Formula; Space group; System; Functional; Result
zircon (ZrSiO4); -; Pt_Si; hybrid DFT (HSE06); "closest platinum–oxygen distance, charge state -1 1.92 Å; off-centre displacement of the Pt atom at charge -1 0.00 Å; closest platinum–oxygen distance, charge state -2 1.97 Å; off-centre displacement of the Pt atom at charge -2 0.00 Å; closest platinum–oxygen distance, charge state -3 1.94 Å; off-centre displacement of the Pt atom at charge -3 0.86 Å"
rhombohedral ordered PbZr0.5Ti0.5O3; R3m, No. 160; Pt_Pb, on the 3a site with 9 O neighbours at a mean 2.77 Å; hybrid DFT (HSE06); "closest platinum–oxygen distance, charge state +4 1.91 Å; off-centre displacement of the Pt atom at charge +4 1.57 Å; closest platinum–oxygen distance, charge state +2 2.01 Å; off-centre displacement of the Pt atom at charge +2 1.98 Å; closest platinum–oxygen distance, charge state 0 2.02 Å; off-centre displacement of the Pt atom at charge 0 1.51 Å"